Calculations on a free-standing (101) slab of tetragonal (P42/nmc) ZrO2 with 6 cation layers (1 Mg on Zr sites and 1 O vacancy per 45 Å² cell, dopants in the innermost layers, clean surfaces, indices of the 3.6 × 3.6 × 5.2 Å bulk cell) with r²SCAN on r²SCAN+rVV10 geometries (remark: not checked against measurements; the doped film is only metastable; includes a rearrangement of a face) yield a magnesium dissolution energy (rock-salt MgO in, monoclinic ZrO2 out) of 1.221 eV per Mg and an unsigned change in vacuum-level step relative to the undoped film of 0.35 eV.
With one-shot HSE06 on r²SCAN+rVV10 orbitals and geometries, we obtain for a free-standing (001) slab of monoclinic (P21/c) HfO2 with 6 cation layers (2 × 1 lateral supercell, no passivation, Mg_Hf ×1 and V_O ×1 per 53 Å² cell, dopants in the outermost cation plane) (remark: not checked against measurements) a magnesium dissolution energy (rock-salt MgO in, monoclinic HfO2 out) of 0.016 eV per Mg.
With LDA on r²SCAN+rVV10 geometries, we obtain for a β-Ga2O3(100) slab in vacuum (6 cation layers, bulk space group C2/m) (indexed on a 12.2 × 3.0 × 5.8 Å cell, 2×1 cell, bare, doped with 1 Mg for Ga and 1 interstitial H per 35 Å² cell, dopants in the second cation layer) (remark: not checked against measurements) a solution energy (taking up rock-salt MgO and H2O and giving off β-Ga2O3) of -0.212 eV per Mg and a change in vacuum-level offset upon doping (face nearer the dopants minus far face) of 0.12 eV.
With one-shot HSE06 on r²SCAN+rVV10 orbitals and geometries, we obtain for a free-standing (001) film of 6 cation layers cut from monoclinic (P21/c) Hf0.5Zr0.5O2 (Hf and Zr in alternate planes, 2×1 cell, bare, doped with 1 Mg for Hf and 1 O vacancy per 53 Å² cell, dopants in the second cation layer at the face with the lower vacuum level before doping) (remark: not checked against measurements) a magnesium dissolution energy (rock-salt MgO in, monoclinic HfO2 out) of 0.712 eV per Mg.